First-principles data

crystal, symmetry, theory, layer strain upon isolation from the bulk [%], bulk layer spacing d [angstrom], shortest interatomic distance between layers [angstrom]
monoclinic Cl8 Fe1 Mg3, C2/m, r2SCAN+U+rVV10, 0.0, 5.84, 3.73